{"formula": "monoclinic Sr3Pt17Au5", "sg": "C2/m, no. 12", "xc": "r2SCAN", "calculated density [g/cm3]": 16.28, "energy above the convex hull of competing phases [meV per atom]": 44, "cohesive energy of the solid [eV/atom]": 5.15, "density of states at the Fermi level [per eV per atom]": 0.74}
{"formula": "Hf2Zr3Ge3", "sg": "P63/mcm", "xc": "r2SCAN", "calculated density [g/cm3]": 9.03, "energy above the convex hull of competing phases [meV per atom]": 3, "cohesive energy of the solid [eV/atom]": 6.00, "density of states at the Fermi level [per eV per atom]": 0.41}
{"formula": "cubic Cs2PdF6", "sg": "Fm-3m, no. 225", "xc": "r²SCAN+rVV10", "calculated density [g/cm3]": 4.63, "energy above the convex hull of competing phases [meV per atom]": -97, "cohesive energy of the solid [eV/atom]": 3.65}
{"formula": "tetragonal KFe2S4", "sg": "I4/m, no. 87", "xc": "r2SCAN", "calculated density [g/cm3]": 2.79, "energy above the convex hull of competing phases [meV per atom]": 101, "cohesive energy of the solid [eV/atom]": 3.86, "density of states at the Fermi level [per eV per atom]": 0.54}
{"formula": "MnFe2Co2", "sg": "Cmcm", "xc": "PBE", "calculated density [g/cm3]": 8.77, "energy above the convex hull of competing phases [meV per atom]": 74, "cohesive energy of the solid [eV/atom]": 4.73, "density of states at the Fermi level [per eV per atom]": 0.89}
{"formula": "monoclinic Ag2SnSe3", "sg": "Cc, no. 9", "xc": "r²SCAN+rVV10", "calculated density [g/cm3]": 6.12, "energy above the convex hull of competing phases [meV per atom]": 18, "cohesive energy of the solid [eV/atom]": 3.25, "measured": "Ag2SnSe3 (cubic): density = 7.02 g/cm³ (synthesized at 6.5 GPa and 1000 C)"}
{"formula": "Li8Bi2O7", "sg": "C2/m", "xc": "r2SCAN", "calculated density [g/cm3]": 4.79, "cohesive energy of the solid [eV/atom]": 3.94}
{"formula": "monoclinic RaThBr6", "sg": "C2/c, no. 15", "xc": "r2SCAN", "calculated density [g/cm3]": 4.86, "energy above the convex hull of competing phases [meV per atom]": 24, "cohesive energy of the solid [eV/atom]": 4.08}
{"formula": "trigonal Rb2LiAlF6", "sg": "P-3m1, no. 164", "xc": "r2SCAN", "calculated density [g/cm3]": 3.63, "energy above the convex hull of competing phases [meV per atom]": 24, "cohesive energy of the solid [eV/atom]": 4.64}
{"formula": "tetragonal Ni2GaSi3", "sg": "P-4m2, no. 115", "xc": "r2SCAN", "calculated density [g/cm3]": 5.65, "energy above the convex hull of competing phases [meV per atom]": -18, "cohesive energy of the solid [eV/atom]": 4.74, "density of states at the Fermi level [per eV per atom]": 0.17}
{"formula": "tetragonal CsMg2Zn2P3", "sg": "P4/mmm, no. 123", "xc": "r2SCAN", "calculated density [g/cm3]": 3.62, "energy above the convex hull of competing phases [meV per atom]": 42, "cohesive energy of the solid [eV/atom]": 2.75}
{"formula": "KReCl6", "sg": "P42/m", "xc": "PBE", "calculated density [g/cm3]": 2.98, "energy above the convex hull of competing phases [meV per atom]": 27, "cohesive energy of the solid [eV/atom]": 3.15, "density of states at the Fermi level [per eV per atom]": 0.74}
{"formula": "orthorhombic Na2ZnO2", "sg": "Pbcn, no. 60", "xc": "r2SCAN", "calculated density [g/cm3]": 3.68, "energy above the convex hull of competing phases [meV per atom]": -2, "cohesive energy of the solid [eV/atom]": 3.40}
{"formula": "tetragonal NaBaInAs2", "sg": "I-4m2, no. 119", "xc": "r²SCAN+rVV10", "calculated density [g/cm3]": 5.28, "energy above the convex hull of competing phases [meV per atom]": 51, "cohesive energy of the solid [eV/atom]": 3.26}
{"formula": "rhombohedral Ta2W2C3", "sg": "R-3m, no. 166", "xc": "r2SCAN", "calculated density [g/cm3]": 15.45, "energy above the convex hull of competing phases [meV per atom]": 71, "cohesive energy of the solid [eV/atom]": 8.19, "density of states at the Fermi level [per eV per atom]": 0.31}
{"formula": "cubic Ni3Pb2S2", "sg": "I2_13, no. 199", "xc": "r2SCAN", "calculated density [g/cm3]": 8.41, "cohesive energy of the solid [eV/atom]": 4.01, "density of states at the Fermi level [per eV per atom]": 0.405, "measured": "Ni3Pb2S2 (rhombohedral (shandite), R-3m): density = 8.86 g/cm³ (mineral, calculated from X-ray cell)"}